First-principles data

## W2PtAl3 (#166)
PBEsol+SOC results
near-Fermi-level density of states (DOS, window half-width ≈ 0.2 eV): 0.532 states/eV per atom

## CaCu2O3 (Pmmn)
vdW-DF3-opt1 results
near-Fermi-level density of states (DOS, window half-width ≈ 0.4 eV): 0.283 states/eV per atom